Computed values

At the RPBE ΔSCF on r2SCAN+rVV10 geometries level, a surface W atom (bonded to 10 W, and to 2 C and Mo of the adsorbate; level with the adsorbate-free surface's top heavy atom) beside the adsorbed product of the step Mo(CO)6 → Mo(CO)5* + CO* on bare W(110) (coverage 0.88 per nm²) (remark: its lab check passed, but had no case like this; the product may have lower forms) shows a core-level W 4f7/2 binding energy (from the Fermi level, calibrated to one measured line) of 31.05 eV and a core-level W 4f7/2 binding-energy shift (relative to the substrate's own line) of -0.34 eV.